Calculations on C on N's site in β-Si3N4 (P63/m) (in its lowest form at each charge) with HSE06 (remark: not checked against measurements) yield a minimum eigenvalue of the elastic dipole tensor P(q = -1), electron chemical potential at the VBM (positive for a defect that expands the host) of 0.7 eV, a middle principal elastic dipole moment at charge -1, Fermi level at VBM (sign convention: positive expands the crystal) of 8.5 eV and a largest eigenvalue of the defect force-dipole tensor at charge -1, with the Fermi level at the valence band edge (positive when the defect expands the lattice) of 8.7 eV. With r2SCAN+rVV10, we obtain for a free-standing (101) slab of polar orthorhombic (Pca21) ZrO2 with 8 cation layers (polar axis along c, 5 H2O adsorbed on each surface per 37 Å² cell) (remark: not checked against measurements; it may have no barrier to the lower form; only metastable) a cation interlayer distance d_1,2, counted from the positive polar face of 1.667 Å, a cation interlayer distance d_2,3, counted from the positive polar face of 1.884 Å, a cation interlayer distance d_3,4, counted from the positive polar face of 1.855 Å, a cation interlayer distance d_4,5, counted from the positive polar face of 1.844 Å, a cation interlayer distance d_5,6, counted from the positive polar face of 1.850 Å and a cation interlayer distance d_6,7, counted from the positive polar face of 1.848 Å. With PBEsol with a finer k-mesh on r2SCAN+rVV10 geometries, we obtain for a shorted capacitor of wurtzite Al0.67Sc0.33N (0001) between Hf(0001) electrodes (8 cation planes thick, ordered alloy with zigzag chains of the rarer cation, hcp Hf strained to fit the film, single domain) (remark: the same calculation in r2SCAN+rVV10 missed its lab check; an interface reacted; a band edge is near the Fermi level in r2SCAN+rVV10, so carriers may spill into the film; includes any change in the interface's bonding) a switching-induced shift of the electron injection barrier (P away from minus toward the electrode) of -0.66 eV. Calculations on the reaction [C2H3O2]* + Hf(OtBu)4 → OtBu* + [C2H3O2]Hf(OtBu)3* (Hf(OtBu)4 = tetrakis(tert-butoxo)hafnium) at a full inhibitor layer of acetic acid (bound by AcOH + OH* → C2H3O2* + H2O; 6.7 per nm²), less one molecule per cell, on amorphous HfO2 film surface with an areal OH density of 6.7/nm² (lateral cell area: 1.19 nm²) with HSE06-D3(BJ)//r2SCAN+rVV10 (remark: not checked against measurements; crowded by its periodic images; from a constrained structure, not a true saddle; one patch of a glass that a learned potential made; other bonds change too) yield a barrier height measured from the adsorbed state of 2.01 eV. Calculations on the etch step (*Si)2Ge(OH)2 + H2O(g) → (*Si)Ge(OH)3 + *SiH (H2O breaking the Ge-Si back bond; once the site has reacted with 1 H2O) on (2×1)-reconstructed Si0.5Ge0.5(100) surface with each dimer atom terminated by one hydrogen atom (cleavage of the 2.41 Å bond of the Ge initially coordinated by O at 1.79 and 1.80 Å and Si at 2.40 and 2.41 Å, cell area 1.22 nm²) with r2SCAN+rVV10 (remark: one random arrangement of the alloy) yield a Ge-O distance at the transition state (a bond that the reaction forms) of 2.01 Å, a Si-H distance at the transition state (a bond that the reaction forms) of 2.23 Å, an oxygen–hydrogen separation in the transition state for the bond that breaks of 1.00 Å and a germanium–silicon separation in the transition state for the bond that breaks of 3.45 Å. Calculations on an adlayer of NiCp on Ni/Si-terminated NiSi(111) (simulation cell of 1.16 nm² in the surface plane) with r2SCAN+rVV10//rev-vdW-DF2 (remark: not checked against measurements) yield a ΔEf per adsorbate at 0.9 nm^-2 vs. Ni(s), CH4(g), H2(g), mean of 4.61 eV, a ΔEf per adsorbate at 1.7 nm^-2 vs. Ni(s), CH4(g), H2(g), mean of 4.66 eV, a ΔEf per adsorbate at 2.6 nm^-2 vs. Ni(s), CH4(g), H2(g), mean of 4.70 eV, a ΔEf per adsorbate at 3.5 nm^-2 vs. Ni(s), CH4(g), H2(g), mean of 5.14 eV and a ΔEf per adsorbate at 4.3 nm^-2 vs. Ni(s), CH4(g), H2(g), mean of 5.56 eV. With r2SCAN+rVV10//rev-vdW-DF2, we obtain for the reaction Mo(CH2CHCH2)Cp(CO)* → Mo(CH2CHCH2)(Cp)* + CO* on Mo(321) (remark: the same calculation in rev-vdW-DF2 missed its lab check; the barrier may be too low, as DFT didn't follow the whole path) an activation energy from the adsorbed reactant of 0.86 eV. Calculations on defect complex of an oxygen vacancy and an added fluorine atom near the a-Al2O3/a-InGaZnO4 heterointerface (at a depth of 1.2 Å in amorphous Al2O3 from interface 1) with r2SCAN (remark: one site in one model; includes a wider rearrangement of the stack; a lower structure may be missing; not checked against measurements) yield a reaction energy for defect passivation using F2 molecules as source or sink of atoms, Fermi level at the middle of the amorphous InGaZnO4 band gap (exothermic negative) of -2.94 eV and a defect passivation energy using HF precursor, 1/2 H2 released, mid-gap Fermi level of amorphous InGaZnO4 (negative = energy released) of -0.12 eV. Calculations on substitutional C (C_W) in the off-centre configuration in W (Im-3m, no. 229) with r2SCAN + defect scattering theory (remark: spin-orbit coupling would change it) yield a Δρ0/c in the dilute limit of 12.8 μΩ cm per at.%. Calculations on the Ti(CH3NCH2) adsorbate on the N/Ti-terminated TiN(100) facet with r2SCAN+rVV10//rev-vdW-DF2 (remark: the same calculation in rev-vdW-DF2 missed its lab check) yield a formation energy relative to Ti(s), CH4(g), NH3(g) and H2(g) of 2.77 eV. Calculations on an In atom (neighbours O at 2.09, 2.20, 2.25, 2.28 and 2.28 Å; nearest metal Ga at 3.07 Å; 2.06 Å from the defect) with the most spin in its sphere at an O vacancy (charge +1; the missing O was bonded to 3 In and 1 Zn; nearest metals In at 2.1 Å, Zn at 2.2 Å, In at 2.6 Å, In at 3.1 Å and In at 3.3 Å) in amorphous InGaZnO4 (cooled at 3 K/ps) with HSE06 on r2SCAN geometries (remark: not checked against measurements; a learned potential made the glass; it may ionize in a larger cell; this method's Ga and In couplings were 30 to 70% too small in two measured radicals; the isotropic part lacks core polarization; this form is never the stable one in HSE06) yield an isotropic hyperfine interaction with the indium-115 nucleus of 2993 MHz, a smallest-magnitude eigenvalue of the In-115 hyperfine matrix of 2951 MHz, a ¹¹⁵In A-tensor principal value (middle by absolute value) of 2951 MHz and a largest-magnitude principal value of the ¹¹⁵In hyperfine tensor of 3077 MHz. Calculations on the reaction of [Zn(H2O)6]²⁺ with C7H5N2⁻ in water to give [Zn(C7H6N2)(OH)(H2O)2]⁺ and 3 H2O (ligand, in any protonation state: benzimidazole) with ωB97M-V/SMD//B3LYP-D4 with no outer waters (remark: this method missed its lab check; the method's mean absolute error on like measurements is 8.1 log units) yield a common logarithm of the equilibrium binding constant at 25 °C of 11.6 and a standard Gibbs free energy of reaction at 25 °C of -66.3 kJ mol⁻¹. Calculations on trichloro(cyclopentadienyl)hafnium adsorbed on model SiOCH: methylated a-SiO2, 2.8 Si-CH3 nm⁻², 1.4 OH nm⁻² (lateral cell area: 1.45 nm²) with transition-state theory on r2SCAN+rVV10 (remark: not checked against measurements; one patch of a glass that a learned potential made; the slab may have a lower form) yield an activation energy for molecular desorption from the Arrhenius equation at 250 °C of 0.68 eV, a log10(A_des / s⁻¹) for molecular desorption at 250 °C of 18.6, a common logarithm of k_des in s⁻¹ for the molecularly adsorbed species leaving intact at 150 °C of 10.5 and a common logarithm of k_des in s⁻¹ for the molecularly adsorbed species leaving intact at 250 °C of 12.1. Calculations on a gain peak (mostly the Si-H stretch of SiH bonded to three Si) in the infrared difference spectrum (after less before, reacting groups only, field normal to the surface, 20 cm-1 line width) of the step PH3(g) → PH2* + H* (at the two atoms of one dimer (bare Si and bare Si)) on clean, 2×1-reconstructed (001) face of silicon (lateral cell size 2.4 nm²) with r2SCAN+rVV10 (remark: the product may have lower forms) yield a harmonic frequency of 2164 cm⁻¹. With r2SCAN + T-matrix and Boltzmann transport, we obtain for a Co substitutional on C in 4H-SiC (P6_3mc, no. 186) (4H, [Co_C(k)] = 1×10²⁰ cm⁻³, q = -1, Co atom relaxed off-site, akin to an interstitial–vacancy complex, electron–phonon scattering not included) (remark: this method missed its lab check on dopants that give free carriers; the defect's scattering is probably a little low) an avg. phonon-defect scattering rate (ΔIFC only, f = 2 THz) of 0.69 ns⁻¹, an avg. phonon-defect scattering rate (ΔIFC only, f = 3 THz) of 4.5 ns⁻¹, an avg. phonon-defect scattering rate (ΔIFC only, f = 4 THz) of 22 ns⁻¹, an avg. phonon-defect scattering rate (ΔIFC only, f = 6 THz) of 150 ns⁻¹, an avg. phonon-defect scattering rate (ΔIFC only, f = 8 THz) of 160 ns⁻¹ and an avg. phonon-defect scattering rate (ΔIFC only, f = 12 THz) of 160 ns⁻¹. With r2SCAN, we obtain for an O atom (bonded to 3 In and 1 Zn; 3.22 Å from the defect) at an O vacancy (charge +2; the missing O was bonded to 3 In and 1 Zn; nearest metals Zn at 2.1 Å, In at 2.4 Å, In at 2.6 Å, In at 2.7 Å and Zn at 2.8 Å) in amorphous In-Zn oxide (In:Zn = 1:1) (remark: not checked against measurements; a learned potential made the glass; without the cell's charged background, about 0.2 eV higher per unit of positive charge; with the core hole its sign may differ) an O 1s XPS binding energy shift (initial-state approximation) referenced to the mean of all O sites in the defect-free film of 0.04 eV and an initial-state O 1s core-level shift (CLS) from the same atom's binding energy in the pristine structure of 0.15 eV. With rev-vdW-DF2, we obtain for P2 on Rh(211) (remark: this method missed its lab check; a pose with a barely broken bond is lower; some starts fell apart, so it may be short-lived) a ΔE_form (ref. PH3(g) and H2(g)) of -4.38 eV. With PBEsol, we obtain for a rutile cell of 8 TiO2 formula units with 2 Ti replaced with Bi and 1 O atom removed (most stable configuration found, cell and ions fully relaxed, Cm symmetry, ideal rutile axes (a ≤ b)) (remark: not checked against measurements; the cell is polar, so this may be a frozen ferroelectric's response; undoped rutile TiO2 comes out much too soft; includes local shifts around the defects) a polarization estimated from nominal ionic charges of 18.4 μC cm⁻². With r2SCAN+rVV10, we obtain for the reaction TaCl5 → TaCl4* + Cl* (dissociative adsorption) on Ru(0001) clean surface (1.01 nm² slab cell) a change in activation energy on including ZPE, with the adsorbed state as the initial state of 0.00 eV, a zero-point energy correction to the transition-state energy relative to the separated reactants of 0.01 eV, a ΔZPE_ads before reaction of 0.01 eV and a ΔZPE of reaction (separated reactants → product) of 0.01 eV. Calculations on monoclinic (P21/c) HfO2 with Zr on 25% of the cation sites, with the dopants filling adjacent cation planes in turn, normal to the polar phase's a axis (stress-free, Hf24Zr8O64 cell) with LDA (remark: not checked against measurements) yield an energy above the polar orthorhombic phase (Pca2_1) of -46.8 meV per formula unit. With LAK on r2SCAN geometries, we obtain for an O atom (bonded to 2 In and 1 Ga; to 2 In, 1 Ga and 1 Zn without the defect; 3.18 Å from the defect) at interstitial H (charge -1; as a hydroxyl; nearest metals Ga at 2.5 Å, Zn at 2.5 Å, Ga at 2.6 Å, In at 3.0 Å and Zn at 3.4 Å) in amorphous In-Ga-Zn oxide (In:Ga:Zn = 1:3:2) (remark: such values missed their lab check; a learned potential made the glass; metals trap two of the electrons, and in HSE06 such forms are almost never as stable as charge +1) an electric quadrupole coupling constant C_Q of the O-17 nucleus of 4.92 MHz. With rev-vdW-DF2, we obtain for cyclo[CH2CH2CH2CH2CH2CH2] adsorbed on Ir(111) a vibrational zero-point energy change accompanying adsorption of -0.1 eV, a q_ads (Bader) of 0.11 e, an adsorption-induced work function shift Δφ for a surface area of 1.03 nm² per adsorbate of -0.94 eV and a highest adsorbate normal-mode frequency (harmonic approximation) of 2971 cm⁻¹. With RPBE, we obtain for a single W adatom on Al-substituted Ta(110) (Al in 1/4 of the top layer) (remark: not checked against measurements; the added element's arrangement is assumed) a ΔE_hop, easy direction of 1.422 eV and an exchange-mechanism migration barrier of the adatom at the surface of 1.419 eV. Calculations on the dipolar dissociation (DD) channel e⁻ + ZrHF → F⁻ + [ZrH]⁺ + e⁻ (gas phase) with PBE0-D3(BJ)//ωB97X-D3(BJ) (remark: not checked against measurements) yield a minimum energy thermochemically required for the reaction at 0 K of 10.03 eV. With r2SCAN+rVV10, we obtain for w-ZnO:Mg with Mg at 33.3% of cation sites ((0001) film, εxx = εyy = +2%, single SQS cell (Zn32Mg16O48)) (remark: not checked against measurements) a static k value perpendicular to the c-axis at fixed strain of 7.53 and a static dielectric constant along c at fixed strain of 8.96. With RPBE//rev-vdW-DF2, we obtain for the reaction Ni(CH2CHCH2)Cp(g) + 6 SiH2I2(g) → NiSi2(s) + CpH(g) + 4 SiHI3(g) + CH3CHCH2(g) + 3 H2(g) (remark: this method missed its lab check, putting depositions too far uphill) a ΔEel for the reaction of -1.92 eV, a ΔG at 200 °C with each gas at 1 bar of -2.76 eV, a ΔG at 300 °C with each gas at 1 bar of -2.94 eV and a ΔG at 400 °C with each gas at 1 bar of -3.13 eV. Calculations on the aqueous oxidation of the Ge-Sn bond of GeH2(OH)-SnH3 (a cluster model of GeSn) by peracetic acid (3 further explicit waters, etchant at 1 mol/L, one-step oxidation) with B3LYP-D4/C-PCM (remark: this method missed its lab check; B3LYP-D4 and ωB97M-V disagree, so the saddle may be misplaced) yield a free energy difference at 25 °C between the two points that fix the ωB97M-V barrier (upper minus lower) of 92.1 kJ mol⁻¹. Calculations on a free-standing (110) film of 12 cation layers cut from anatase (I41/amd) TiO2 (with 1 H2O taken up on each face per 25 Å² cell) with r2SCAN+rVV10 (remark: not checked against measurements) yield an effective coordination number (ECN) in cation layer 1 from the surface, top and bottom averaged of 4.7, an effective coordination number (ECN) in cation layer 2 from the surface, top and bottom averaged of 5.8, an effective coordination number (ECN) in cation layer 3 from the surface, top and bottom averaged of 6.0, an effective coordination number (ECN) in cation layer 4 from the surface, top and bottom averaged of 5.9, an effective coordination number (ECN) in cation layer 5 from the surface, top and bottom averaged of 6.0 and an effective coordination number (ECN) in cation layer 6 from the surface, top and bottom averaged of 6.0. With optB88-vdW//r2SCAN+rVV10, we obtain for the reaction HfCp2Cl2 → Hf(C5H5)2Cl* + Cl* (HfCp2Cl2 = dichlorobis(cyclopentadienyl)hafnium) on bare C54-TiSi2(001) (1.57 nm² cell) (remark: r2SCAN+rVV10 missed its lab check on barriers; the adsorbed molecule has a nearly broken bond; the slab has a lower form) a barrier height measured from the adsorbed state of 0.49 eV. Calculations on the gas-phase dissociation MoF5(NHMe) → MoF4(NHMe) + F with r2SCAN-D4//ωB97X-D3(BJ) (remark: not checked against measurements) yield a bond dissociation energy D_0 of 3.72 eV. Calculations on the gas-phase reaction SiCl3(NHEt) → SiHCl3 + HN=CHMe with transition-state theory on CCSD(T)//PBE0-D3(BJ) (remark: not checked against measurements) yield a base-10 logarithm of the high-pressure limiting rate constant (in s⁻¹) at 200 °C of -21.2, a base-10 logarithm of the high-pressure limiting rate constant (in s⁻¹) at 300 °C of -15.3 and a base-10 logarithm of the high-pressure limiting rate constant (in s⁻¹) at 400 °C of -11.1. Calculations on an Al monovacancy in alpha-Al2O3 (R-3c, no. 167) (charge -2, spin 1/2, about C1 symmetry, nucleus: Al with 6 O at 1.84 to 1.99 Å, 1.99 Å from the atom with the most spin) with DD-PBE0 on HSE06 geometries yield a ²⁷Al CQ of 4.83 MHz and a Voronoi spin population of the atom of -0.006 electrons.